First-principles data

Compound & Symmetry & Functional & Result \\
\hline
ordered Mg$_{0.25}$Hg$_{0.5}$Zn$_{0.25}$Se$_{0.25}$Te$_{0.75}$ & Cm, no. 8 & DFT (r2SCAN) & formation energy from the elements -0.53 eV per atom \\
SnHf$_3$S$_8$ & P2, no. 3 & evGW@r²SCAN & calculated smallest valence-to-conduction band gap at the same k-point 1.577 eV \\